formula	symmetry	system	functional	strain energy Es [meV per atom]	direction-averaged in-plane stress σip (positive for tension) [GPa]
wurtzite aluminum arsenide	No. 186	-3% biaxial strain in the (0001) plane	GFN1-xTB (tight binding)	18.07	-4.668